DFT results

HfO2 (space group Pca21), Si on Hf's site, net spin 1 μB at charge +1 and 0 μB at charge 0 / r²SCAN / offset ΔQ of the potential energy curve minima for charge states +1 and 0: 3.84 amu^½ Å / max. atomic displacement, +1/0: 0.29 Å